We ran r²SCAN on CaIn2Pb in P4/mmm and found that its bulk modulus is 43 GPa.
We ran SevenNet-0 (machine-learned potential) on LaCdPS in R-3m and found that its bulk modulus is 67 GPa.
When In4BaGeSi2 in No. 123 is calculated with SevenNet-0 (machine-learned potential), the bulk modulus is 39 GPa.
We ran SevenNet-l3i5+D3(BJ) (machine-learned potential) on AgSr2O2I in No. 166 and found that its bulk modulus is 52 GPa.
We ran PET-OMat-S (machine-learned potential) on molybdenum nickel silicide (MoNi5Si6) in No. 99 and found that its bulk modulus is 178 GPa.
When yttrium silicide (YSi2) in No. 12 is calculated with HSE, the bulk modulus is 95 GPa.
When LiAg3 intermetallic in No. 221 is calculated with GGA-PBEsol, the bulk modulus is 86 GPa.
When lutetium vanadium oxide (LuV2O6) in No. 12 is calculated with SevenNet-0 (machine-learned potential) (remark: doubtful: it relaxed to a cell whose proportions differ from the given one's by over 8%), the bulk modulus is 105 GPa.
We ran GGA-PBEsol on W2RuPt intermetallic in No. 123 (in the W2RuNi lattice) and found that its bulk modulus is 460 GPa.
When Lu4NO3 in Pm-3m is calculated with GGA-PBEsol, the bulk modulus is 171 GPa.
When CaAgSn2 intermetallic in No. 129 (in the CaAgBi2 lattice) is calculated with r²SCAN, the bulk modulus is 27 GPa.
When V5WRu4 in P4/mmm is calculated with PET-OMat-S (machine-learned potential), the bulk modulus is 231 GPa.
When FeGaAl intermetallic in No. 107 is calculated with GGA-PBEsol, the bulk modulus is 159 GPa.
When TiPtPb intermetallic in No. 216 (in the HfPtPb lattice) is calculated with vdW-DF3-opt2, the bulk modulus is 92 GPa.
We ran SevenNet-l3i5 (machine-learned potential) on Y4PdGa3 in Imm2 and found that its bulk modulus is 69 GPa.
When cubic TiBaO3 in No. 221 is calculated with WC, the bulk modulus is 174 GPa. In the lab, it shows a bulk modulus of 200 GPa (cubic perovskite).
We ran r²SCAN on manganese cobalt fluoride (MnCoF6) in No. 148 (remark: not the ground state) and found that its bulk modulus is 34 GPa.
We ran SevenNet-0 (machine-learned potential) on Ce2IrGe in P21/m and found that its bulk modulus is 84 GPa.
We ran HSE on Ba5Mg intermetallic in No. 123 and found that its bulk modulus is 10 GPa.
When Hf5Ga4 in P63/mcm (on the lattice of Hf5Al4) is calculated with GGA-PBEsol, the bulk modulus is 113 GPa.
We ran HISS on KHI2 in R-3m and found that its bulk modulus is 8 GPa.
When InGeSb in No. 8 is calculated with PET-MAD-S 1.6 (machine-learned potential), the bulk modulus is 49 GPa.
When CrRu2ZnCd intermetallic in No. 59 is calculated with PET-OMat-S (machine-learned potential), the bulk modulus is 107 GPa.
We ran r²SCAN on Ga2Al4Sb3As3 in P3m1 and found that its bulk modulus is 63 GPa.